PBEsol run on Ru: the Ru(0001) surface with 1 C, 2 N and 2 H added, structure 18d30b finished: ΔE vs. initial structure = -0.08 eV
PBEsol run on SiO2: α-quartz with 1 N and 1 O added, in charge state −2, structure ce223d finished: ΔE vs. initial structure = -0.63 eV
PBEsol run on Si: the Si(001) surface with 1 B, 1 C, 1 Si and 1 H added, structure d01f06 finished: ΔE vs. initial structure = -0.13 eV
DFT (r2SCAN) run on HfO2: polar orthorhombic HfO2 with 1 La and 1 Zr added, and 2 Hf and 1 O removed, in charge state −2, structure 47eea9 finished: ΔE vs. initial structure = -0.57 eV
PBEsol run on Ge: germanium with 2 C added and 3 Ge removed, structure 996e73 finished: ΔE vs. initial structure = -0.01 eV
PBEsol run on Cu: the Cu(100) surface with 1 Cu, 1 O and 1 H added, structure 779f27 finished: ΔE vs. initial structure = -0.02 eV
DFT (r2SCAN) run on GaN: GaN with 1 C, 1 Si and 2 H added, and 1 Ga removed, in charge state +2, structure 075f81 finished: ΔE vs. initial structure = -4.42 eV
PBEsol run on Al2O3: the α-Al2O3(0001) surface with 2 F, 2 O and 2 H added, structure 6cbada finished: ΔE vs. initial structure = -5.14 eV